DFT results

r2SCAN run on Sc8P4S3 in C2/m finished: electrons per atom (filled shells, Sc 3d) = 1.9, band centre from the Fermi level (filled shells, Sc 3d) = -3.03 eV, electrons per atom (filled shells, P 3p) = 4.1, band centre from the Fermi level (filled shells, P 3p) = -3.41 eV, electrons per atom (filled shells, S 3p) = 4.8, band centre from the Fermi level (filled shells, S 3p) = -5.26 eV
r2SCAN+rVV10 run on InSn2SbSe5 in Cmc2_1 finished: mean electron mass = 0.30 electron masses
r2SCAN+U shifted to the HSE06 gap run on cubic Sr2NiWO6 in Fm-3m finished: refractive index at long wavelengths = 2.13, electronic permittivity = 4.55, refractive index at 589 nm = 2.20, Abbe number = 24, onset of direct absorption at 1 per μm = 4.56 eV, calculated onset above band gap = 0.05 eV
r2SCAN+rVV10 run on CsNpCuPo3 in Cmcm finished: largest spin moment within a sphere = 3.58 μB, best other order less best altermagnet = -11 meV per magnetic atom
r2SCAN+rVV10 run on GeTeSe in P2_1/m finished: electrons per atom (filled shells, Ge 4s) = 1.7, band centre from the Fermi level (filled shells, Ge 4s) = -7.85 eV, electrons per atom (filled shells, Ge 4p) = 2.2, electrons per atom (filled shells, Te 5s) = 1.9, band centre from the Fermi level (filled shells, Te 5s) = -11.66 eV, electrons per atom (filled shells, Te 5p) = 4.0
r2SCAN run on RhIr2Pt in Pmm2 finished: nearest neighbours (Rh–Ir) = 2.66 Å, nearest neighbours (Ir–Ir) = 2.69 Å, nearest neighbours (Ir–Pt) = 2.72 Å
r2SCAN run on Ta3Ru4Al in P4/mmm (remark: metallic, and in good metals electrons carry most of the heat) finished: bulk over shear modulus = 2.30, longitudinal sound speed = 5.47 km/s, transverse sound speed = 2.87 km/s, mean sound speed = 3.21 km/s, Debye temperature = 386 K, minimum lattice thermal conductivity = 1.0 W/(m K)
r2SCAN+rVV10 run on Na2In2Te3Se in C2 finished: energy of formation = -0.77 eV per atom
r2SCAN+rVV10 run on GaSnCl3 in R-3, 119Sn Mössbauer spectrum finished: isomer shift against CaSnO3 or SnO2 (Sn) = 3.77 mm/s, quadrupole splitting (Sn) = 1.16 mm/s, field gradient Vzz (Sn) = -14.0 ×10²¹ V/m², field gradient's asymmetry (Sn) = 0.00
r2SCAN run on BaMg12 in I4/mmm (remark: metallic, and in good metals electrons carry most of the heat) finished: bulk over shear modulus = 1.36, longitudinal sound speed = 5.61 km/s, transverse sound speed = 3.42 km/s, mean sound speed = 3.78 km/s, Debye temperature = 382 K, minimum lattice thermal conductivity = 0.80 W/(m K)
HSE06 run on Ca3SiN3H in C2/c finished: calculated least direct gap = 3.66 eV, calculated band gap with spin-orbit coupling = 3.53 eV
r2SCAN+rVV10 run on C20H28Cd3N2O20 in P-1 finished: elastic constant (C45) = -7.2 GPa, elastic constant (C46) = 1.1 GPa, elastic constant (C56) = 3.8 GPa